At the AFQMC level, Na2InH5 [P4/mmm] shows an E_coh per atom of 2.007 eV per atom.
According to DFT (PBEsol), CdCoAl4O8 [F-43m] has a hole effective mass m_h* harmonically averaged over directions of 4.330 m₀, an arithmetic mean of the Voigt and Reuss shear moduli of 75.94 GPa, an E_VRH of 201.6 GPa, a C11 of 258.6 GPa, a C12 of 162.7 GPa and a C44 of 103.4 GPa.